Calculated properties

compound  space group  method  remark  mixing enthalpy with respect to P4/mmm MgRh4Zn2Ge and P4/mmm CdRh4Zn2Ge [meV/atom]
MgCdRh8Zn4Ge2  #139  LDA  doubtful: it includes the strain energy of another functional's geometry  1.275